{"compound": "(010)-oriented ordered AlAs0.5Sb0.5 surface", "space_group": "Pmc21", "system": "21.7 Å film", "method": "HLE16", "electron affinity (EA) [eV]": 4.77}
{"compound": "Cd2 Hg1 Mg2 Te5", "space_group": "C2", "system": "neutral Vac_Te (next to 2 Cd and 2 Mg), 30-atom cell, from the pure elements", "method": "r²SCAN+SOC", "remark": "doubtful: it includes the strain energy of another functional's geometry", "energy of formation [eV]": 3.09}